r2SCAN+rVV10 run on amorphous phase of Zn2SiO4, reaction Si-O + HCl → Si-Cl + H-O of one molecule with one Si-O bond, at one 1.61 Å bond picked for a low transition state, with the attacked Si bonded to 4 O, and the leaving O to 1 Si and 2 Zn at angles of 100° and 163° to the bond (remark: a learned potential made the glass; other bonds change too; the molecule splits at another bond first) finished: zero-point energy correction to the reaction energy (relative to the free gas and the empty glass) = 0.16 eV
r2SCAN+rVV10 run on Ge(100)-(2×1):I with one I on each dimer atom, etch step (*Ge)2(*GeI)GeI + Br(g) → (*Ge)2GeIBr + *GeI• (Br• breaking the Ge-Ge dimer bond), 1.28 nm² cell (remark: a ligand bridges two atoms, which the equation doesn't show; its electronic state is in doubt; without the halogen atom's spin-orbit coupling) finished: zero-point contribution to the reaction energy, referenced to the separated reactants and taken to the product = 0.02 eV
r2SCAN+rVV10 run on H-covered GaN(000-1), reaction GaCl3(g) + H* → GaCl2* + HCl(g) (exchange with a surface group; the molecule's Cl atom bonds to the surface group's H atom, and the rest of the molecule stays on the surface) at a surface N atom, H on three top atoms in four, 1.05 nm² cell finished: ΔZPE of reaction (separated reactants → separated products) = -0.14 eV
r2SCAN+rVV10 run on TiN(100) surface without adsorbates, reaction AlMe2* → AlMe* + Me* (further dissociation; following AlMe3 → AlMe2* + Me*; the grafted Al is bonded to one N of the surface), 1.16 nm² cell (remark: its electronic state is in doubt) finished: ZPE(final state) − ZPE(initial state) = -0.04 eV
r2SCAN+rVV10 run on amorphous phase of CaMgSi2O6, reaction Ca-O + NH3 → Ca-NH2 + H-O of one molecule with one Ca-O bond, at one 2.44 Å bond picked as typical, with the attacked Ca bonded to 5 O, and the leaving O to 1 Si, 1 Mg and 2 Ca at angles of 90°, 95° and 123° to the bond (remark: a learned potential made the glass; other bonds change too) finished: zero-point energy correction to the reaction energy (relative to the free gas and the empty glass) = 0.03 eV
r2SCAN+rVV10 run on amorphous WO3, reaction W-O + HBr → W-Br + H-O of one molecule with one W-O bond, at one 1.76 Å bond picked for a low product, with the attacked W bonded to 5 O, and the leaving O to 2 W at an angle of 126° to the bond (remark: a learned potential made the glass; its cells are open ones, with large voids; the molecule splits at another bond first) finished: zero-point energy correction to the reaction energy (relative to the free gas and the empty glass) = 0.16 eV